Calculated properties

Pb5Se4Te [R-3m] by optB88-vdW → calculated band gap 0.50 eV